{"formula": "amorphous Ga-Zn oxide (Ga:Zn = 2:1)", "case": "Ga atom (bonded to 5 O at 1.82 to 2.10 Å), defect-free, quenched sample 3", "xc": "r²SCAN with semicore states", "remark": "such values missed their lab check; a learned potential made the glass; the sign means little, as η is near 1", "C_Q(⁷¹Ga) [MHz]": 17.0}
{"formula": "amorphous ternary oxide containing gallium and zinc in a mole ratio of 5 to 1", "case": "Ga atom (neighbours O at 1.90, 1.92, 2.00 and 2.00 Å; H at 1.61 Å; nearest metal Ga at 2.93 Å; 1.61 Å from the defect) at an O vacancy with one H 2.1 Å away (charge -1; as H on metal; the missing O was bonded to 3 Ga; the metals nearest to the vacant site are Ga at 1.5 Å, Ga at 1.6 Å, Ga at 2.1 Å, Ga at 3.2 Å and Zn at 3.3 Å)", "xc": "HSE06 on r²SCAN geometries", "remark": "such values missed their lab check; a learned potential made the glass; metals trap two of the electrons", "C_Q(⁷¹Ga) [MHz]": -23.1, "quadrupolar asymmetry": 0.87}
{"formula": "Ga₂O₃ in the amorphous state", "case": "Ga atom (bonded to 5 O; 2.64 Å from the defect) (the lower in coupling of 2 such) at an O vacancy holding two H (charge +2; as one H on metal and a hydroxyl; the missing O was bonded to 3 Ga; nearest metals Ga at 1.7 Å, Ga at 2.1 Å, Ga at 2.9 Å, Ga at 3.3 Å and Ga at 3.4 Å)", "xc": "HSE06 on r²SCAN geometries", "remark": "such values missed their lab check; a learned potential made the glass", "C_Q(⁷¹Ga) [MHz]": -24.7}
{"formula": "amorphous ternary oxide containing gallium and zinc in a mole ratio of 1 to 1", "case": "Ga atom (bonded to 4 O; 2.85 Å from the defect) at an O vacancy holding one H (charge +1; as H on metal; the missing O was bonded to 2 Ga and 1 Zn; nearest metals Ga at 1.8 Å, Zn at 2.1 Å, Ga at 2.8 Å, Zn at 2.9 Å and Ga at 3.2 Å)", "xc": "HSE06 on r²SCAN geometries", "remark": "such values missed their lab check; a learned potential made the glass; the sign means little, as η is near 1", "C_Q(⁷¹Ga) [MHz]": -26.6}